First-principles data

optB88-vdW predicts that W3ZrS4Se4 (space group #187) (+1.2% (0001) biaxial strain) has a calculated electronic band gap of 0.00 eV.
rev-vdW-DF2 gives manganese thiophosphate (MnPS3) (space group #12) (-0.75% uniaxial strain parallel to [010]) a maximum first-shell P–neighbour separation r_max of 2.211 angstrom and an average lateral strain of 0.157 %.
GGA-PBEsol gives Cs2TiCl6 (space group Fm-3m) (+1.5% shear strain between [110] and [001]) a nearest-neighbor distance averaged over all atoms of 2.617 angstrom, a shortest bond length from Cl to its first coordination sphere of 2.340 angstrom and a maximum first-shell Cl–neighbour separation r_max of 2.340 angstrom.
rigid-ion Morse (force field) gives Mg2SnSiO6 (space group #146) a B0 of 163 GPa.